{"formula": "bare (110)-oriented NiAl surface", "case": "ordered monolayer of the thiol C6H5F9S (R-SH → RS* + ½ H2, R = 1H,1H,2H,2H-perfluorohexyl), 1-molecule cell, 2.89 molecules/nm²", "xc": "r2SCAN+rVV10 on rev-vdW-DF2 geometries", "remark": "this kind of calculation missed its lab check; such changes were mostly too negative", "change in work function on coating [eV]": -0.22}
{"formula": "bare (10-10)-oriented AlN surface", "case": "ordered monolayer of the sulfonic acid C8H18O3S (R-SO3H → RSO3* + H*, R = octyl, H* on a surface anion), 1-molecule cell, 3.24 molecules/nm²", "xc": "r2SCAN+rVV10 on rev-vdW-DF2 geometries", "remark": "this kind of calculation missed its lab check; such changes were mostly too negative", "change in work function on coating (the step in the vacuum level, with no band bending) [eV]": -0.71}
{"formula": "Ta(110) (clean surface)", "case": "ordered monolayer of the carboxylic acid C13H10O2 (R-COOH → RCOO* + ½ H2, R = biphenyl-4-yl), 2-molecule cell, 4.35 molecules/nm²", "xc": "BEEF-vdW on rev-vdW-DF2 geometries", "remark": "this kind of calculation missed its lab check; such changes were mostly too negative; a carboxylate has bent over, and binds through its carbon too", "change in work function on coating [eV]": -1.12}
{"formula": "bare tetragonal SrTiO3(001), SrO-ended", "case": "ordered monolayer of the sulfonic acid C8H18O3S (R-SO3H → RSO3* + H*, R = octyl, H* on a surface anion), 2-molecule cell, 2.2 molecules/nm²", "xc": "BEEF-vdW on rev-vdW-DF2 geometries", "remark": "this kind of calculation missed its lab check; such changes were mostly too negative", "change in work function on coating (the step in the vacuum level, with no band bending) [eV]": 1.31}
{"formula": "Ag(111) (clean surface)", "case": "ordered monolayer of the alkyne C10H18 (R-C≡CH → RCC* + ½ H2, R = octyl), 2-molecule cell, 5.56 molecules/nm²", "xc": "BEEF-vdW on rev-vdW-DF2 geometries", "remark": "this kind of calculation missed its lab check; such changes were mostly too negative", "change in work function on coating [eV]": -1.55}
{"formula": "hydroxylated wurtzite ZnO(0001), with 5.6 bridging OH per nm²", "case": "ordered monolayer of the aminosilane C8H21NSi (O-H* + R-SiMe2(NMe2) → O-SiMe2R* + HNMe2, R = butyl), 1-molecule cell, 2.77 molecules/nm²", "xc": "r2SCAN+rVV10 on rev-vdW-DF2 geometries", "remark": "this kind of calculation missed its lab check; the polar slab has an unscreened field; such changes were mostly too negative", "change in work function on coating (the step in the vacuum level, with no band bending) [eV]": 0.84}
{"formula": "bare RuAl(110)", "case": "ordered monolayer of the thiol C6H5F9S (R-SH → RS* + ½ H2, R = 1H,1H,2H,2H-perfluorohexyl), 3.19 molecules per nm², 2 per cell", "xc": "rev-vdW-DF2", "remark": "this kind of calculation missed its lab check; r2SCAN+rVV10's magnetism here may be an artefact; such changes were mostly too negative", "change in work function on coating [eV]": 0.25}
{"formula": "Rh(111) (clean surface)", "case": "ordered monolayer of the phosphonic acid C10H6F17O3P (R-PO(OH)2 → RPO3* + H2, R = 1H,1H,2H,2H-perfluorodecyl), 1-molecule cell, 2.68 molecules/nm²", "xc": "BEEF-vdW on rev-vdW-DF2 geometries", "remark": "this kind of calculation missed its lab check; such changes were mostly too negative", "change in work function on coating [eV]": 1.19}
{"formula": "bare TiN(100)", "case": "ordered monolayer of the alcohol C8H18O (R-OH → RO* + ½ H2, R = octyl), 3.74 molecules per nm², 1 per cell", "xc": "rev-vdW-DF2", "remark": "this kind of calculation missed its lab check; such changes were mostly too negative", "change in work function on coating [eV]": 0.01}
{"formula": "Cu(100) (clean surface)", "case": "ordered monolayer of the alcohol C12H26O (R-OH → RO* + ½ H2, R = dodecyl), 2-molecule cell, 5.26 molecules/nm²", "xc": "optB88-vdW on rev-vdW-DF2 geometries", "remark": "this kind of calculation missed its lab check; such changes were mostly too negative; noisy by about 0.05 eV", "change in work function on coating [eV]": -1.17}
{"formula": "Ir(111) (clean surface)", "case": "ordered monolayer of the alkyne C10H18 (R-C≡CH → RCC* + ½ H2, R = octyl), 1-molecule cell, 3.93 molecules/nm²", "xc": "rev-vdW-DF2", "remark": "this kind of calculation missed its lab check; such changes were mostly too negative", "change in work function on coating [eV]": -1.88}
{"formula": "Pt(111) (clean surface)", "case": "ordered monolayer of the thiol C11H25NS (R-SH → RS* + ½ H2, R = 11-aminoundecyl), 2-molecule cell, 4.28 molecules/nm²", "xc": "rev-vdW-DF2", "remark": "this kind of calculation missed its lab check; such changes were mostly too negative", "change in work function on coating [eV]": -2.50}
{"formula": "Si(111), with one OH on each top Si atom", "case": "ordered monolayer of the aminosilane C16H37NSi (O-H* + R-SiMe2(NMe2) → O-SiMe2R* + HNMe2, R = dodecyl), 1-molecule cell, 2.61 molecules/nm²", "xc": "optB88-vdW on rev-vdW-DF2 geometries", "remark": "this kind of calculation missed its lab check; such changes were mostly too negative", "change in work function on coating (the step in the vacuum level, with no band bending) [eV]": -0.19}
{"formula": "clean β-Ga2O3(010)", "case": "ordered monolayer of the alcohol C18H38O (R-OH → RO* + H*, R = octadecyl, H* on a surface anion), 2-molecule cell, 2.91 molecules/nm²", "xc": "BEEF-vdW on rev-vdW-DF2 geometries", "remark": "this kind of calculation missed its lab check; such changes were mostly too negative", "change in work function on coating (the step in the vacuum level, with no band bending) [eV]": -1.37}
{"formula": "bare (100)-oriented MgO surface", "case": "ordered monolayer of the thiol C6H6S (R-SH → RS* + H*, R = phenyl, H* on a surface anion), 2-molecule cell, 3.79 molecules/nm²", "xc": "rev-vdW-DF2", "remark": "this kind of calculation missed its lab check; such changes were mostly too negative; protons moved, so the layer isn't quite the equation's product", "change in work function on coating (the step in the vacuum level, with no band bending) [eV]": 0.75}
{"formula": "Al(111) (clean surface)", "case": "ordered monolayer of the thiol C10H5F17S (R-SH → RS* + ½ H2, R = 1H,1H,2H,2H-perfluorodecyl), 1-molecule cell, 2.9 molecules/nm²", "xc": "rev-vdW-DF2", "remark": "this kind of calculation missed its lab check; such changes were mostly too negative; a thicker slab binds a little more weakly", "change in work function on coating [eV]": 0.25}